Calculated properties

We ran anisotropic Eliashberg theory in r²SCAN on Be₃TiN₃ [P6₃/mmc] (spin-orbit: if heavy) and found that its anisotropic Migdal–Eliashberg critical temperature Tc (r²SCAN, SOC-corrected where applicable) is 6.9 K. We ran anisotropic Eliashberg theory in r²SCAN on Sc₃O₂S₂ [C2/m] and found that its anisotropic Migdal–Eliashberg critical temperature Tc (r²SCAN, SOC-corrected where applicable) is 4.2 K. When Sc₄ZrC₂N₃ [R-3m] (spin-orbit: if heavy) is calculated with anisotropic Eliashberg theory in r²SCAN, the anisotropic Migdal–Eliashberg critical temperature Tc (r²SCAN, SOC-corrected where applicable) is 0.0 K. When LiAg₂Ge [Fm-3m] (spin-orbit: if heavy) is calculated with anisotropic Eliashberg theory in r²SCAN, the anisotropic Migdal–Eliashberg critical temperature Tc (r²SCAN, SOC-corrected where applicable) is 0.7 K. When Mg₂NbB₆ [P6/mmm] (spin-orbit: if heavy) is calculated with anisotropic Eliashberg theory in r²SCAN, the anisotropic Migdal–Eliashberg critical temperature Tc (r²SCAN, SOC-corrected where applicable) is 1.5 K. When Mg2Ni3Cd3 [P4/mmm] (spin-orbit: if heavy) is calculated with anisotropic Eliashberg theory in r²SCAN, the anisotropic Migdal–Eliashberg critical temperature Tc (r²SCAN, SOC-corrected where applicable) is 0.0 K. We ran anisotropic Eliashberg theory in r²SCAN on LaY₂Al₉ [R-3m] and found that its anisotropic Migdal–Eliashberg critical temperature Tc (r²SCAN, SOC-corrected where applicable) is 0.1 K. When Co₂NiGe₆ [P-3m1] (spin-orbit: if heavy) is calculated with anisotropic Eliashberg theory in r²SCAN, the anisotropic Migdal–Eliashberg critical temperature Tc (r²SCAN, SOC-corrected where applicable) is 0.2 K. When V5Ga2C3 [R-3m] is calculated with anisotropic Eliashberg theory in r²SCAN, the anisotropic Migdal–Eliashberg critical temperature Tc (r²SCAN, SOC-corrected where applicable) is 0.0 K. We ran anisotropic Eliashberg theory in r²SCAN on Ti2Nb2CN3 [R-3m] (spin-orbit: if heavy) and found that its anisotropic Migdal–Eliashberg critical temperature Tc (r²SCAN, SOC-corrected where applicable) is 16.9 K. We ran anisotropic Eliashberg theory in r²SCAN on B2 PdBe (spin-orbit: if heavy) and found that its anisotropic Migdal–Eliashberg critical temperature Tc (r²SCAN, SOC-corrected where applicable) is 1.0 K. When K₃La₂AsS₂ [R-3m] (spin-orbit: if heavy) is calculated with anisotropic Eliashberg theory in r²SCAN, the anisotropic Migdal–Eliashberg critical temperature Tc (r²SCAN, SOC-corrected where applicable) is 0.0 K.